Calculated properties

mBEEF gives a neutral Ga-site vacancy (next to 2 N) in Al4As3Ga4N5 in Cm (periodic cell with 32 atoms) a D(E) averaged from about 0.4 eV below to about 0.4 eV above EF of 0.146 states/eV per atom.